LaF$_3$ bulk phase (space group P-3c1), etch reaction LaF3(s) + Hacac(g) → LaF2(acac)(g) + HF(g) by ωB97M-V//r2SCAN+rVV10 (remark: only r2SCAN+rVV10 has a lab check's verdict) -> overall reaction energy, normalised to the number of atoms removed 4.19 eV
α-AlF$_3$(01$\bar{1}$2) at its fivefold-coordinated site, reaction Al* + 3 F* + 2 PMe3(g) → Al vacancy + AlF3(PMe3)2(g) at a top Al atom (originally bonded to 5 F), cell area 1.92 nm² by r2SCAN+rVV10 (remark: not checked against measurements) -> overall reaction energy, normalised to the number of atoms removed 3.36 eV
fluorinated m-ZrO$_2$($\bar{1}$11) with 18.0 F/nm², reaction Zr* + 4 F* + 4 Zn(C2H5)2(g) → Zr vacancy + Zr(C2H5)4(g) + 4 ZnF(C2H5)(g) at a top Zr atom (originally bonded to already come out onto the surface, 6.4 Å from its site, and has 6 F), reconstructed surface, 1.33 nm² cell by RPBE//r2SCAN+rVV10 (remark: r2SCAN+rVV10 missed its lab check on which materials etch; the surface has many rebuilt forms, and lower ones may exist; the surface is metastable, as it has a lower form) -> overall reaction energy, normalised to the number of atoms removed 6.12 eV
a-HfO$_2$ surface, F surface density 6.7 nm⁻², reaction Hf* + 4 F* + 2 HCOOH(g) → Hf vacancy + HfF2(HCOO)2(g) + 2 HF(g) at a top Hf atom (originally bonded to 5 F and 1 O), cell area 1.19 nm² by RPBE//r2SCAN+rVV10 (remark: r2SCAN+rVV10 missed its lab check on which materials etch; one patch of a glass that a learned potential made; the surface is metastable, as it has a lower form) -> overall reaction energy, normalised to the number of atoms removed 2.30 eV